In<sub>6</sub>GeSSe<sub>4</sub>, two-dimensional structure / PBE+D3(BJ) (remark: doubtful) / work function 4.40 eV